DFT results

We ran r2SCAN+rVV10 on Y$_{2}$ScAl$_{2}$InN$_{6}$ in C2/m, monoclinic and found that its theoretical E$_{g}$ is 1.46 eV.
We ran GFN1-xTB (tight binding) on Sn$_{4}$Si$_{3}$Ge in Cm, monoclinic and found that its arithmetic mean of the Voigt and Reuss shear moduli is 20.20 GPa, its Young's modulus (Voigt–Reuss–Hill average) is 54.57 GPa, its maximum zone-centre phonon frequency ω$_{max}$ of the modelled cell is 453.6 cm⁻¹, its ΔE$_{mix}$ vs. Imm2 SnGe and Imm2 SnSi is -49.31 meV/atom, its Poisson's ratio ν$_{H}$ in the Hill approximation is 0.350 and its empirically estimated Vickers hardness is 3.051 GPa.
When a 2D form of antimony telluride in Pnma, orthorhombic (1L) is calculated with PBE0@PBE, the theoretical E$_{g}$^dir is 1.848 eV.
We ran HSE06 on P-gold(I) bromide and found that its theoretical E$_{g}$^dir is 2.520 eV.
When a neutral Se antisite on the Te site (site 1 of 2) in a sheet of Al$_{8}$Te$_{4}$SeS$_{3}$ (32-site supercell) is calculated with MS2, the conduction band minimum below the vacuum level is 3.80 eV.
When CoNi3Si8 in Pm-3m is calculated with r2SCAN, the electronic density of states near the Fermi level (within about 0.4 eV) is 0.157 states/eV per atom.
When a neutral S vacancy in Rb2MnS2 in Ibam (30-atom cell, from the pure elements) is calculated with r2SCAN+rVV10 (remark: not the ground state; doubtful: it includes the strain energy of another functional's geometry), the defect formation enthalpy ΔH$_{f}$ is 4.65 eV.
When α-scandium (0001) (5.1 Å thick layer) is calculated with PBEsol, the E$_{surf}$ is 1.30 J m-2.
We ran LDA on CoNi$_{2}$Si$_{6}$ (110) in Immm, orthorhombic (6.2 Å thick layer) (remark: doubtful: it includes the strain energy of another functional's geometry) and found that its E$_{surf}$ is 1.48 J m-2.
We ran PBEsol on HfPb$_{2}$Si$_{3}$N$_{8}$ in C2, monoclinic and found that its average nearest-neighbor distance around Pb (CN = 4) is 2.164 Å and its average nearest-neighbor distance around Hf (CN = 4) is 2.033 Å.
When GaAlSb$_{2}$ (11-20) in R3m, rhombohedral (8.7 Å thick layer) is calculated with HSE06@PBE, the ionization potential (IP) is 4.94 eV.
We ran r2SCAN on the neutral O vacancy (site 1 of 4) in ScInSi$_{2}$O$_{7}$ in C2, monoclinic (33-site supercell) and found that its theoretical widest band gap in the vicinity of the Fermi level is 3.489 eV and its theoretical energy gap between occupied and unoccupied states is 3.489 eV.